Simulation summary

Formula	Case	Method	Remark	Result
indium gallium oxide (amorphous, 1 In per 2 Ga)	O atom (bonded to 1 In and 2 Ga; 3.45 Å from the defect) at interstitial H (charge -1; as a hydroxyl; nearest metals Ga at 2.4 Å, Ga at 2.5 Å, Ga at 2.6 Å, Ga at 2.6 Å and In at 2.8 Å)	r2SCAN	such values missed their lab check; a learned potential made the glass; metals trap two of the electrons, and in HSE06 such forms are almost never as stable as charge +1; includes a lasting rearrangement of the glass	C_Q(¹⁷O) 4.57 MHz; quadrupolar asymmetry 0.54
amorphous indium gallium zinc oxide with an atomic ratio of In:Ga:Zn = 4:1:1	O atom (bonded to 2 In and 1 Zn; 1.85 Å from the defect) at an O vacancy holding two H (charge +2; as one H on metal and a hydroxyl; the missing O was bonded to 4 In; nearest metals In at 2.1 Å, In at 2.3 Å, In at 2.5 Å, In at 2.6 Å and Ga at 3.3 Å)	r2SCAN	such values missed their lab check; a learned potential made the glass	C_Q(¹⁷O) 5.06 MHz; quadrupolar asymmetry 0.53
indium gallium oxide (amorphous, 2 In per 1 Ga)	O atom (bonded to 1 In and 2 Ga; 3.65 Å from the defect) at an O vacancy holding one H (charge -1; as H on metal; the missing O was bonded to 1 In and 2 Ga; nearest metals Ga at 1.8 Å, Ga at 2.0 Å, In at 2.4 Å, Ga at 2.8 Å and In at 3.1 Å)	HSE06 on r2SCAN geometries	such values missed their lab check; a learned potential made the glass; it may ionize in a larger cell; metals trap two of the electrons, and in HSE06 such forms are almost never as stable as charge +1	C_Q(¹⁷O) 6.77 MHz
gallium zinc oxide (amorphous, 5 Ga per 1 Zn)	O atom (bonded to 3 Ga at 1.85 to 1.89 Å), melt-quench model no. 5, without defects	HSE06 on r2SCAN geometries	such values missed their lab check; a learned potential made the glass	C_Q(¹⁷O) 5.73 MHz
amorphous indium gallium zinc oxide with an atomic ratio of In:Ga:Zn = 3:2:1	O atom (bonded to 1 Ga and 2 Zn; 3.32 Å from the defect) at an O vacancy holding two H (charge 0; as two H on metals; the missing O was bonded to 2 In and 1 Ga; nearest metals Ga at 2.0 Å, In at 2.0 Å, In at 2.2 Å, Ga at 3.2 Å and Ga at 3.4 Å)	HSE06 on r2SCAN geometries	such values missed their lab check; a learned potential made the glass	C_Q(¹⁷O) 5.49 MHz
gallium zinc oxide (amorphous, 2 Ga per 1 Zn)	O atom (bonded to 3 Ga; 2.47 Å from the defect) at an O vacancy with one H 2.0 Å away (charge -1; as H on metal; the missing O was bonded to 2 Ga and 2 Zn; the metals nearest to the vacant site are Ga at 1.5 Å, Zn at 1.6 Å, Ga at 2.0 Å, Zn at 2.7 Å and Zn at 2.8 Å)	r2SCAN	such values missed their lab check; a learned potential made the glass; metals trap two of the electrons	C_Q(¹⁷O) 5.09 MHz; quadrupolar asymmetry 0.42
amorphous In-Ga-Zn oxide (In:Ga:Zn = 2:1:2)	O atom (bonded to 2 In and 1 Ga; 2.63 Å from the defect) at interstitial H (charge +1; as a hydroxyl; nearest metals Zn at 2.5 Å, Ga at 2.5 Å, Zn at 2.5 Å, In at 2.7 Å and In at 2.7 Å)	r2SCAN	such values missed their lab check; a learned potential made the glass; includes a lasting rearrangement of the glass	C_Q(¹⁷O) 3.92 MHz; quadrupolar asymmetry 0.27
amorphous In-Ga-Zn oxide (In:Ga:Zn = 1:2:1)	O atom (bonded to 1 In and 2 Ga; 2.73 Å from the defect) at an O vacancy holding two H (charge +2; as one H on metal and a hydroxyl; the missing O was bonded to 2 In, 1 Ga and 1 Zn; nearest metals Zn at 2.0 Å, In at 2.2 Å, In at 2.3 Å, Ga at 2.5 Å and In at 3.4 Å)	LAK on r2SCAN geometries	such values missed their lab check; a learned potential made the glass	C_Q(¹⁷O) 5.38 MHz
indium zinc oxide (amorphous, 5 In per 1 Zn)	O atom (bonded to 3 In and 1 Zn; 3.75 Å from the defect) at an O vacancy (charge 0; the missing O was bonded to 3 In and 1 Zn; nearest metals In at 2.0 Å, In at 2.2 Å, In at 2.5 Å, Zn at 3.3 Å and In at 3.5 Å)	HSE06 on r2SCAN geometries	such values missed their lab check; a learned potential made the glass; it may ionize in a larger cell	C_Q(¹⁷O) 2.67 MHz
amorphous In-Ga-Zn oxide (In:Ga:Zn = 3:1:1)	O atom (bonded to 2 In and 1 Zn; 3.13 Å from the defect) at interstitial H (charge -1; as H on metal; nearest metals In at 1.9 Å, In at 1.9 Å, Ga at 3.2 Å, Ga at 3.3 Å and Ga at 3.3 Å)	r2SCAN	such values missed their lab check; a learned potential made the glass; usually not the lowest form at this charge	C_Q(¹⁷O) 4.96 MHz; quadrupolar asymmetry 0.76
amorphous In-Ga-Zn oxide (In:Ga:Zn = 2:3:1)	O atom (bonded to 3 Ga; 2.98 Å from the defect) at an O vacancy (charge 0; the missing O was bonded to 1 In and 2 Ga; nearest metals Ga at 1.7 Å, Ga at 1.8 Å, In at 2.6 Å, In at 3.2 Å and Zn at 3.5 Å)	r2SCAN	such values missed their lab check; a learned potential made the glass	C_Q(¹⁷O) 4.46 MHz; quadrupolar asymmetry 0.65
indium zinc oxide (amorphous, 1 In per 2 Zn)	O atom (bonded to 5 Zn; 2.77 Å from the defect) at an O vacancy holding one H (charge +1; as H on metal; the missing O was bonded to 4 Zn; nearest metals Zn at 1.8 Å, Zn at 1.8 Å, Zn at 2.0 Å, Zn at 2.4 Å and Zn at 3.1 Å)	LAK on r2SCAN geometries	such values missed their lab check; a learned potential made the glass	C_Q(¹⁷O) -1.48 MHz
amorphous In-Zn oxide (In:Zn = 1:5)	O atom (bonded to 4 Zn; 2.93 Å from the defect) at an O vacancy holding one H (charge +1; as H on metal; the missing O was bonded to 2 In and 2 Zn; nearest metals Zn at 1.9 Å, In at 2.2 Å, In at 2.4 Å, Zn at 2.7 Å and Zn at 3.6 Å)	r2SCAN	such values missed their lab check; a learned potential made the glass	C_Q(¹⁷O) 1.71 MHz; quadrupolar asymmetry 0.37
indium gallium oxide (amorphous, 1 In per 5 Ga)	O atom (bonded to 2 In and 2 Ga; 3.37 Å from the defect) at an O vacancy with one H 3.2 Å away (charge -1; as H on metal; the missing O was bonded to 3 Ga; the metals nearest to the vacant site are Ga at 1.6 Å, In at 1.8 Å, Ga at 2.1 Å, Ga at 3.1 Å and Ga at 3.4 Å)	HSE06 on r2SCAN geometries	such values missed their lab check; a learned potential made the glass; metals trap two of the electrons, and in HSE06 such forms are almost never as stable as charge +1	C_Q(¹⁷O) 1.93 MHz
amorphous In-Ga-Zn oxide (In:Ga:Zn = 1:1:2)	O atom (bonded to 3 In and 1 Zn; 3.17 Å from the defect) at an O vacancy (charge 0; the missing O was bonded to 2 In, 1 Ga and 1 Zn; nearest metals Ga at 1.6 Å, In at 1.9 Å, Zn at 2.3 Å, In at 2.7 Å and Ga at 3.0 Å)	LAK on r2SCAN geometries	such values missed their lab check; a learned potential made the glass; includes a lasting rearrangement of the glass	C_Q(¹⁷O) 2.81 MHz
amorphous In-Ga-Zn oxide (In:Ga:Zn = 1:4:1)	O atom (bonded to 1 In, 1 Ga and 1 Zn at 1.80 to 2.09 Å), defect-free, quenched sample 5	HSE06 on r2SCAN geometries	such values missed their lab check; a learned potential made the glass	C_Q(¹⁷O) 5.46 MHz
gallium zinc oxide (amorphous, 1 Ga per 2 Zn)	O atom (bonded to 2 Ga and 1 Zn at 1.81 to 2.01 Å), melt-quench model no. 3, without defects	r2SCAN	such values missed their lab check; a learned potential made the glass; the sign means little, as η is near 1	C_Q(¹⁷O) 5.67 MHz; quadrupolar asymmetry 0.92
amorphous InGaZnO4	O atom (bonded to 2 In and 1 Ga; 3.94 Å from the defect) at an O vacancy holding one H (charge -1; as H on metal; the missing O was bonded to 3 In and 1 Zn; nearest metals In at 1.7 Å, Zn at 1.7 Å, In at 2.1 Å, In at 2.5 Å and Ga at 3.6 Å)	r2SCAN	such values missed their lab check; a learned potential made the glass; it may ionize in a larger cell; metals trap two of the electrons, and in HSE06 such forms are almost never as stable as charge +1	C_Q(¹⁷O) 5.35 MHz; quadrupolar asymmetry 0.54
indium gallium oxide (amorphous, 1 In per 1 Ga)	O atom (bonded to 2 In and 1 Ga; 3.65 Å from the defect) at interstitial H (charge +1; as a hydroxyl; nearest metals Ga at 2.4 Å, Ga at 2.5 Å, Ga at 2.5 Å, Ga at 2.6 Å and In at 3.2 Å)	LAK on r2SCAN geometries	such values missed their lab check; a learned potential made the glass	C_Q(¹⁷O) 5.03 MHz
gallium zinc oxide (amorphous, 1 Ga per 1 Zn)	O atom (bonded to 2 Ga and 1 Zn at 1.84 to 1.95 Å), melt-quench model no. 4, without defects	HSE06 on r2SCAN geometries	such values missed their lab check; a learned potential made the glass	C_Q(¹⁷O) 4.82 MHz
amorphous-phase In2O3	O atom (bonded to 4 In; 3.26 Å from the defect) at an O vacancy (charge +2; the missing O was bonded to 3 In; nearest metals In at 2.1 Å, In at 2.2 Å, In at 2.5 Å, In at 3.4 Å and In at 3.8 Å)	HSE06 on r2SCAN geometries	such values missed their lab check; a learned potential made the glass	C_Q(¹⁷O) -2.54 MHz
amorphous In-Ga-Zn oxide (In:Ga:Zn = 5:1:6)	O atom (bonded to 3 In and 1 Zn; 3.03 Å from the defect) at interstitial H (charge -1; as H on metal; nearest metals In at 1.9 Å, In at 2.1 Å, Zn at 2.7 Å, Zn at 2.9 Å and In at 3.1 Å)	r2SCAN	such values missed their lab check; a learned potential made the glass; usually not the lowest form at this charge; the sign means little, as η is near 1	C_Q(¹⁷O) -3.62 MHz; quadrupolar asymmetry 0.97
amorphous Ga-Zn oxide (Ga:Zn = 1:5)	O atom (bonded to 3 Zn; to 4 Zn without the defect; 1.65 Å from the defect) at interstitial H (charge +1; as a hydroxyl; nearest metals Zn at 2.4 Å, Zn at 2.5 Å, Zn at 2.5 Å, Zn at 2.6 Å and Zn at 2.6 Å)	LAK on r2SCAN geometries	such values missed their lab check; a learned potential made the glass	C_Q(¹⁷O) 3.41 MHz
amorphous indium gallium zinc oxide with an atomic ratio of In:Ga:Zn = 1:3:6	O atom (bonded to 1 In and 2 Ga at 1.84 to 2.11 Å), melt-quench model no. 8, without defects	HSE06 on r2SCAN geometries	such values missed their lab check; a learned potential made the glass	C_Q(¹⁷O) 4.99 MHz